Computed values

compound; space group; theory; remark; ΔHf [eV/atom]
La4YSe5; I4/mmm; DFT-r2SCAN; -; -2.20
intermetallic Ta2Rh2In; I4/mmm, tetragonal; PET-OMat-S (machine-learned potential); -; -0.43
TiHf2SiC4; P3m1, trigonal; MACE-MPA-0 (machine-learned potential); doubtful: it relaxed to a cell whose proportions differ from the given one's by over 8%; -0.14
Cu4ZrS4 (copper zirconium sulfide); I-42m, tetragonal; DFT (LDA); doubtful: it includes the strain energy of another functional's geometry; -0.64
Zn4BeS3Te2; R3m, rhombohedral; DFT-r2SCAN; -; -0.71
MgCs2BrCl3; Immm, orthorhombic; MACE-MPA-0+D3(BJ) (machine-learned potential); -; -2.13
Cd3HgS3Se; Cm; DFT-HSE06; -; -0.65
intermetallic Sc2PdAg; Fm-3m, cubic; vdW-DF3-opt2; doubtful: it includes the strain energy of another functional's geometry; -0.61
ZnCd5S4TeSe; Pm, monoclinic; DFT-HSE06; -; -0.72
Fe2HfF8 (iron hafnium fluoride); I-42m, tetragonal; DFT-HSE06; -; -3.19
intermetallic Y2Au; Pnma, orthorhombic; DFT-r2SCAN; -; -0.74
HfTa2TiSi2 (hafnium tantalum titanium silicide); Pmc21, orthorhombic; MACE-MPA-0 (machine-learned potential); -; -0.62
intermetallic TaNb3Co8Al4; Pm-3m, cubic; LAK; doubtful: it includes the strain energy of another functional's geometry; -0.40
intermetallic LaYAgAl; P4mm, tetragonal; rev-vdW-DF2; doubtful: it includes the strain energy of another functional's geometry; -0.38
RbICl; P-1, triclinic; DFT-PBEsol; -; -1.43
intermetallic ScPtNiSn; F-43m, cubic; DFT-PBEsol; -; -0.75
WTi2VC4 (tungsten titanium vanadium carbide); R3m, rhombohedral; DFT-r2SCAN; -; -0.66
TaMo2S3Se3; Cm; r²SCAN-L; doubtful: it includes the strain energy of another functional's geometry; -0.90
Ti3CN2; P4/nmm, tetragonal; BEEF-vdW; doubtful: it includes the strain energy of another functional's geometry; -1.41
fluorite-type RaF2; -; DFT-r2SCAN; -; -4.07
ScLaSe3 (scandium lanthanum selenide); P21/m, monoclinic; OFR2; doubtful: it includes the strain energy of another functional's geometry; -1.94
ScIn2AlN4 (scandium indium aluminum nitride); Pm, monoclinic; DFT-PBEsol; -; -0.78
Sr3GeO; Imma, orthorhombic; DFT (LDA); -; -1.78
Cd3ZnHg2S2Se4; P1, triclinic; SG4; -; -0.43
HfTaGe (hafnium tantalum germanide); Pnma, orthorhombic; WC; doubtful: it includes the strain energy of another functional's geometry; -0.61
intermetallic W6Ag; R-3, rhombohedral; optB88-vdW; doubtful: it includes the strain energy of another functional's geometry; 0.29
FeTi2Si2 (iron titanium silicide); C2/m, monoclinic; DFT-HSE06; doubtful: it includes the strain energy of another functional's geometry; -0.53
MgNi3F8 (magnesium nickel fluoride); R-3m, rhombohedral; rev-vdW-DF2; -; -2.16
Fe6NiPtN2 (iron nickel platinum nitride); Fm-3m, cubic; DFT-PBEsol; -; -0.17
fluorite-type Sn2Pt; -; r²SCAN-L; doubtful: it includes the strain energy of another functional's geometry; -0.39
Ir3Si2 (iridium silicide); P-3m1, trigonal; PET-OMat-S (machine-learned potential); -; -0.62
intermetallic CaIrZn2; Cmcm, orthorhombic; DFT-HSE06; -; -0.36